Simulation summary

CHOH on Mo(110) in the presence of preadsorbed EtCp (2.3 ligands/nm²), lateral cell area: 1.75 nm²
functional: rev-vdW-DF2
remark: this method missed its lab check on clean surfaces; an adsorbed state may be short-lived; the clean surface's cell may differ in width
coverage-induced change in adsorption energy from the clean surface (positive if weaker): 0.22 eV

Ti5Si3 in P63/mcm, Nb on Si's site
functional: optB86b-vdW on r2SCAN geometries
remark: not checked against measurements
Nb impurity formation energy, referenced to bulk Nb and bulk Si: 3.41 eV